DFT results

crystal & case & method & remark & result \\
\hline
amorphous In-Ga mixed oxide with a molar In-to-Ga ratio of 3:1 & O atom (neighbours Ga at 1.90 Å (which has 5 O), In at 2.12 Å (5 O), In at 2.18 Å (6 O)), quenched structure 8, no defects & r2SCAN ΔSCF & not checked against measurements; a learned potential made the glass & O 1s core-level binding energy shift relative to the O average in the defect-free film -0.14 eV \\
monoclinic HfO$_2$(001)/amorphous SiO$_2$ stack & O atom (bonded to 1 H at 0.97 Å and 2 Si at 1.71 to 1.76 Å; bonded to the added H; 2.4 Å into the amorphous SiO2 from the interface) at interstitial H (charge +1; 3.3 Å into the amorphous SiO2 from the interface) in a stack & r2SCAN ΔSCF on HSE06 geometries & atoms' shifts narrowly missed their lab check; one small model of the interface & O 1s core-level shift relative to the same atom in the defect-free structure 4.01 eV \\
gaseous dicarbonyl(cyclopentadienyl)cobalt (CoCp(CO)2) & O atom (bonded to C; one of 2 alike), isolated, in vacuum & all-electron r2SCAN ΔSCF on r2SCAN+rVV10 geometries & - & O 1s binding energy shift relative to O bonded to 2 H in gas-phase H$_2$O -0.89 eV \\
non-crystalline In–Ga–Zn oxide with [In]:[Ga]:[Zn] = 3:1:1 & O atom (neighbours Ga at 1.87 Å (which has 4 O), In at 2.04 Å (5 O), In at 2.04 Å (4 O); 2.4 Å from the defect) at an O vacancy holding one H (charge +1; as H on metal; the missing O was bonded to 4 In; nearest metals In at 2.1 Å, In at 2.3 Å, In at 2.3 Å, In at 2.5 Å and In at 3.1 Å) & HSE06 ΔSCF on r2SCAN geometries & not checked against measurements; a learned potential made the glass; without the cell's charged background, about 0.2 eV higher per unit of positive charge & O 1s core-level binding energy shift relative to the O average in the defect-free film 0.38 eV \\